Calculated properties

Q: What does DFT-HSE06 give for the neutral cobalt vacancy (VCo) in CoCu2Ba2O2S2 in I4/mmm (36-atom host supercell)?
A: The net spin moment of the cell is 7.081 μB and the largest spin moment on one atom is 2.565 μB.

Task: estimate the SCAN result for a selenium substitutional on oxygen (SeO) (3-fold site) in Ni4MgO8 in R-3m (substitution level 1/16) (remark: not the ground state).
Answer: net spin moment of the cell 4 μB and largest spin moment on one atom 1.680 μB

Q: What does PBEsol+SOC give for a bismuth substitutional on vanadium (Bi_V) in zircon-type VGdO4 (substitution level 1/6) (remark: doubtful)?
A: The net spin moment of the cell is 41.73 μB, the largest spin moment on one atom is 6.745 μB and the largest orbital moment on one atom, in size is 0.014 μB.

Task: estimate the DFT (LDA) result for a neutral Li interstitial in Sc2Br2Cl in C2/m (30-atom cell) (remark: doubtful).
Answer: net spin moment of the cell 0.006 μB and largest spin moment on one atom 0.001 μB

Task: estimate the vdW-DF2 result for a germanium substitutional on manganese (GeMn) in NiMnAc2O6 in C2/m (substitution level 1/4).
Answer: net spin moment of the cell 17 μB and largest spin moment on one atom 2.823 μB

Task: estimate the r2SCAN+D4 result for the neutral cadmium vacancy (VCd) (site 2 of 2) in Zn2Cd3Mg3Se8 in P-4 (32-atom host supercell) (remark: doubtful: the moment doesn't fit the electron count, so bands are partly filled on this k-mesh).
Answer: net spin moment of the cell 1.801 μB and largest spin moment on one atom 0.277 μB

Q: What does TM give for a neutral S vacancy in Hf2Zr2SSe7 in P3m1 (48-atom cell) (remark: doubtful: the moment doesn't fit the electron count, so bands are partly filled on this k-mesh)?
A: The net spin moment of the cell is 1.114 μB and the largest spin moment on one atom is 0.125 μB.

Q: What does DFT-PBEsol give for a silicon substitutional on indium (SiIn) (site 1 of 2) in MnIn2ZnO6 in R3 (substitution level 1/8)?
A: The net spin moment of the cell is 11 μB and the largest spin moment on one atom is 2.357 μB.